Calculated properties

HSE06 run on PuSrTlCl₆ (P-31c) finished: calculated least direct gap = 3.63 eV
r2SCAN+rVV10 run on Tl₃NaCs₂Br₆ (C2/m) finished: electrons per atom (filled shells, Cs 5p) = 6.0, band centre from the valence band top (filled shells, Cs 5p) = -7.01 eV, electrons per atom (filled shells, Tl 6s) = 1.9, band centre from the valence band top (filled shells, Tl 6s) = -3.41 eV, electrons per atom (filled shells, Tl 6p) = 0.8, electrons per atom (filled shells, Br 4p) = 5.6